Calculated properties

crystal  symmetry  system  functional  remark  surface energy γ [J m⁻²]
FrAgS(010) surface  Cmcm, no. 63  film thickness 13.7 Å  r²SCAN+SOC  doubtful: it includes the strain energy of another functional's geometry  0.27
ScHfGe4(010) surface  Amm2, no. 38  film thickness 11.4 Å  PBEsol  -  1.73